Simulation summary

With HISS+SOC, we obtain for NiPt2Ta (Pmmn) a density of states within about 0.2 eV of the Fermi energy of 0.316 states/eV per atom. Calculations on Zr3MgAs (Pm-3m) with MACE-MPA-0 (machine-learned potential) yield an average volume per atom of 25.6 Å³/atom.